CaLaBi in I4/mmm (1 + 1 superlattice) was studied in PET-OMAD-S (machine-learned potential), where its elastic constant C11 equals 51.59 GPa, its elastic constant C12 equals 35.87 GPa, its elastic constant C13 equals 26.00 GPa, its elastic constant C33 equals 79.21 GPa, its elastic constant C44 equals -22.80 GPa and its highest zone-center phonon frequency of the computed cell equals 207.9 cm-1.